First-principles data

## CaCu4O3 in Pmma
r²SCAN results
calculated density: 6.03 g/cm³
energy relative to competing phases: 48 meV/atom
cohesive energy of the solid: 4.43 eV atom⁻¹
electronic DOS g(EF): 0.10 per eV per atom

## Rh4SbTe3 in Cmcm, orthorhombic
r²SCAN results
calculated density: 9.62 g/cm³
energy relative to competing phases: 45 meV/atom
cohesive energy of the solid: 4.27 eV atom⁻¹
electronic DOS g(EF): 0.53 per eV per atom

## Ba3MgMn6Cu2As6Te2 in Imm2
r²SCAN results
calculated density: 5.57 g/cm³
energy relative to competing phases: 95 meV/atom
cohesive energy of the solid: 3.65 eV atom⁻¹

## Cu2PdSb2 in Pmn2_1, orthorhombic
GGA-PBEsol results
calculated density: 8.55 g/cm³
electronic DOS g(EF): 0.39 per eV per atom

## BN5Zr3 in P2_1/m, monoclinic
r²SCAN results
calculated density: 5.55 g/cm³
energy relative to competing phases: 90 meV/atom
cohesive energy of the solid: 6.87 eV atom⁻¹

## Ge5Mn3Zn2 in P4/mmm, tetragonal
r²SCAN results
calculated density: 6.71 g/cm³
energy relative to competing phases: 211 meV/atom
cohesive energy of the solid: 3.09 eV atom⁻¹
electronic DOS g(EF): 0.43 per eV per atom

## O7Si2Ti2 in C2/m, monoclinic
r2SCAN+U results
calculated density: 3.60 g/cm³
energy relative to competing phases: 3 meV/atom

## BGaMo in Cmcm, orthorhombic
r²SCAN results
calculated density: 8.42 g/cm³
energy relative to competing phases: 43 meV/atom
cohesive energy of the solid: 5.20 eV atom⁻¹
electronic DOS g(EF): 0.23 per eV per atom

## LiZr2S3 in C2/m, no spin
r²SCAN results
calculated density: 4.51 g/cm³
cohesive energy of the solid: 5.36 eV atom⁻¹
electronic DOS g(EF): 0.17 per eV per atom

## GaMoNbO7 in P1, triclinic
r2SCAN+rVV10 results
calculated density: 5.54 g/cm³
energy relative to competing phases: 30 meV/atom
cohesive energy of the solid: 5.96 eV atom⁻¹

## Th2Fe2In in Immm
r²SCAN results
calculated density: 10.13 g/cm³
cohesive energy of the solid: 4.77 eV atom⁻¹
electronic DOS g(EF): 0.812 per eV per atom

## O6Sc3W in R32, rhombohedral
r2SCAN+U results
calculated density: 5.84 g/cm³
energy relative to competing phases: 110 meV/atom

## AlMgOP in I-4m2, tetragonal
r2SCAN+rVV10 results
calculated density: 2.65 g/cm³
energy relative to competing phases: 221 meV/atom
cohesive energy of the solid: 4.65 eV atom⁻¹

## Ca5Zr3Ge7TeO28 in Pm, no spin
r²SCAN results
calculated density: 5.38 g/cm³
cohesive energy of the solid: 5.65 eV atom⁻¹

## CaMo2O4 in Fd-3m, cubic
r2SCAN+U results
calculated density: 5.15 g/cm³
energy relative to competing phases: 34 meV/atom

## AgSiTa3 in P4bm, tetragonal
r²SCAN results
calculated density: 13.37 g/cm³
energy relative to competing phases: 114 meV/atom
cohesive energy of the solid: 6.55 eV atom⁻¹
electronic DOS g(EF): 0.52 per eV per atom

## Bi2Ni2O5 in P-1, triclinic
r2SCAN+U+rVV10 results
calculated density: 8.32 g/cm³
energy relative to competing phases: 54 meV/atom

## Ag2AlIO6 in R3
r2SCAN+rVV10 results
calculated density: 6.22 g/cm³
energy relative to competing phases: 17 meV/atom
cohesive energy of the solid: 3.93 eV atom⁻¹

## PAt3O4 in Cccm
r2SCAN+rVV10 results
calculated density: 5.42 g/cm³
energy relative to competing phases: 140 meV/atom
electronic DOS g(EF): 0.28 per eV per atom

## NiTe5Zn3 in P1, triclinic
r2SCAN+rVV10 results
calculated density: 6.10 g/cm³
energy relative to competing phases: 209 meV/atom
cohesive energy of the solid: 2.73 eV atom⁻¹
electronic DOS g(EF): 0.24 per eV per atom

## BCoO6W in P2_12_12_1, orthorhombic
r2SCAN+U results
calculated density: 5.71 g/cm³

## GeV8W in I4_1/a, tetragonal
r²SCAN results
calculated density: 8.13 g/cm³
energy relative to competing phases: 62 meV/atom
cohesive energy of the solid: 5.04 eV atom⁻¹
electronic DOS g(EF): 1.30 per eV per atom

## AsCs4F15Mn3 in Pmmn, orthorhombic
r2SCAN+U results
calculated density: 4.03 g/cm³
energy relative to competing phases: 49 meV/atom

## Mn5CP2 in C2/m
r2SCAN+rVV10 results
calculated density: 6.53 g/cm³
energy relative to competing phases: 50 meV/atom
cohesive energy of the solid: 4.42 eV atom⁻¹
electronic DOS g(EF): 0.39 per eV per atom